alpha-molybdenum(III) chloride, point defect V_Mo×, simulation box of 32 atoms
functional: GGA-PBE
net spin moment of the cell: 0.001 μB
largest spin moment on one atom: 1.758 μB

ordered TiSi0.75Ge0.25 [Fmmm], point defect Zr_Ti (site 2 of 2), substitution level 1/16
functional: GGA-PBEsol
substitution energy: 0.1 eV